Computed values

* tetragonal Hf₅Ru₄Cu (space group P4/mmm, No. 123): r2SCAN meta-GGA imaginary part of the interband dielectric function at 0.5 eV 35, imaginary part of the interband dielectric function at 0.75 eV 29, imaginary part of the interband dielectric function at 1 eV 25, imaginary part of the interband dielectric function at 1.25 eV 27, imaginary part of the interband dielectric function at 1.5 eV 24, imaginary part of the interband dielectric function at 2 eV 21
* orthorhombic MgPtZn (space group Cmcm, No. 63): r2SCAN meta-GGA reflectivity at 450 nm 56 %, reflectivity at 550 nm 69 %, reflectivity at 633 nm 76 %, reflectivity at 650 nm 76 %
* Cs2AuH5 (space group I4mm): r2SCAN shifted to the HSE06 gap ordinary index n_o at 589 nm (E ⊥ c) 1.81, n_c(589 nm) 2.04
* tetragonal Sr₂HfGeO₆ (space group P4/mmm, No. 123): r2SCAN meta-GGA main component V_zz of the EFG tensor at Sr -0.112 ×10²¹ V/m², EFG asymmetry (Sr) 0.00, Sr quadrupolar coupling constant C_Q (absolute value) 0.825 MHz, highest NQR transition frequency for Sr 0.137 MHz, main component V_zz of the EFG tensor at Hf 32.1 ×10²¹ V/m², EFG asymmetry (Hf) 0.00
* triclinic C₆H₁₀N₃O₆PZn (space group P1̄, No. 2): r2SCAN+rVV10 modulus of elasticity in shear 10.0 GPa, E-modulus 26.0 GPa, lateral contraction ratio ν 0.30, ρ 2.10 g/cm^3, bulk modulus B 17.6 GPa, universal anisotropy factor A_U 2.5
* monoclinic Sr₃Mg₇Pt₄ (space group C2/m, No. 12): r2SCAN meta-GGA density of states at the Fermi level 0.43 per eV per atom
* tetragonal La₂PtO₂ (space group I4/mmm, No. 139): r2SCAN shifted to the HSE06 gap ordinary index n_o at 589 nm (E ⊥ c) 2.06, n_c(589 nm) 3.29
* S (space group C2221): r2SCAN+rVV10 bulk-to-shear modulus ratio 1.58, longitudinal sound velocity 3.14 km/s, transverse acoustic velocity 1.84 km/s, average sound velocity 2.04 km/s, Debye temperature θ_D 208 K, minimum phonon thermal conductivity 0.45 W/(m K) [experiment: S (Fddd): Debye temperature = 165 K (for 0 to 10 K)]
* rhombohedral Ba₃U₄N₉ (space group R3̄m, No. 166): r2SCAN meta-GGA spin contribution to the total magnetic moment with SOC 2.82 μB per formula unit
* orthorhombic MgGaF₅ (space group P2₁2₁2₁, No. 19): r2SCAN meta-GGA atomic volume 11.2 Å3/atom
* PdPtZn (space group Pm): r2SCAN meta-GGA average Pd Bader charge -0.19 e, average Pt Bader charge -0.42 e, average Zn Bader charge 0.61 e
* Y3Cu2Ga9 (space group Immm): r2SCAN meta-GGA wavelength at the reflectance minimum 440 nm, R at the reflectance dip 57 %
* SrNiTiS3 (space group P21/m): r2SCAN meta-GGA modulus of elasticity in shear 42.5 GPa, E-modulus 107 GPa, lateral contraction ratio ν 0.25, ρ 4.25 g/cm^3, bulk modulus B 71.3 GPa, universal anisotropy factor A_U 0.82
* SrZrO3 (space group Imma): r2SCAN meta-GGA zirconium 4d occupation number per atom 1.8, occupied Zr 4d band center relative to the valence band maximum -2.66 eV, oxygen 2p occupation number per atom 5.1, occupied O 2p band center relative to the valence band maximum -1.58 eV
* CaCoF4 (space group I4/mcm): r2SCAN+U Weiss constant θ -5.8 K
* trigonal Pt₂InSe₃ (space group P3̄m1, No. 164): r2SCAN meta-GGA atomic volume 21.7 Å3/atom